Q: What does rVV10+U give for the (1 1 1) surface of cesium hexabromouranate(IV) in Fm-3m, no. 225 (film 12.7 angstroms in thickness) (remark: doubtful: it includes the strain energy of another functional's geometry)?
A: The E$_{surf}$ is -0.29 J/m2.

Q: What does SevenNet-l3i5 (machine-learned potential) give for the (11-20) surface of MnFe2Co in P-6m2 (6.1 Å film)?
A: The E$_{surf}$ is 3.09 J/m2.

Q: What does HSE06 give for a PtSeTe(010) slab in C2/m (9.9 Å thick) (remark: doubtful: it includes the strain energy of another functional's geometry)?
A: The E$_{surf}$ is 0.88 J/m2.

Task: estimate the SevenNet-l3i5 (machine-learned potential) result for a Sc$_4$C$_2$F(11-20) slab in R-3m (4.9 Å thick).
Answer: E$_{surf}$ 1.46 J/m2